## Cd3SSeTe (P3m1)
PET-OMat-S (machine-learned potential) results
bulk modulus: 42 GPa

## GaB12C2 (R-3m)
PET-OMAD-S (machine-learned potential) results
bulk modulus: 196 GPa

## GeVCSn (P-4m2)
PET-OMat-S (machine-learned potential) results
bulk modulus: 76 GPa

## cadmoselite (cadmium(II) selenide)
r2SCAN results
bulk modulus: 51 GPa
lab value: bulk modulus = 53.2 GPa (ultrasonics)

## IrCo2 (P-3m1)
PBEsol results
remark: not the ground state
bulk modulus: 267 GPa

## platinum monosilicide (Pm-3m), constrained to the CoSi lattice
PBEsol results
bulk modulus: 740 GPa

## BiNaSe2 (R-3m)
r2SCAN results
bulk modulus: 38 GPa

## Ga3In4As7 (R3m), R3m ordered phase, 29% dissimilar pairs
SevenNet-l3i5 (machine-learned potential) results
bulk modulus: 51 GPa

## ZnHgSe2 (P-4m2)
PBE results
bulk modulus: 49 GPa

## SnInAg6 (P4/mmm)
MACE-MPA-0 (machine-learned potential) results
bulk modulus: 67 GPa

## SrLi4Te2Br2 (P4/mmm)
PBE results
bulk modulus: 19 GPa

## CuMg5O6 (Cmmm)
MACE-MPA-0 (machine-learned potential) results
bulk modulus: 157 GPa

## ordered Ge0.25Si0.75O2 (P2/m)
MACE-MPA-0+D3(BJ) (machine-learned potential) results
bulk modulus: 275 GPa

## TiCoNi2Al2 (Amm2)
EAM (force field) results
remark: doubtful: it relaxed to a cell whose proportions differ from the given one's by over 8%
bulk modulus: 85 GPa

## L10 NiPd
r2SCAN results
bulk modulus: 198 GPa

## Mg3Zn2O5 (R-3m)
PBEsol results
bulk modulus: 168 GPa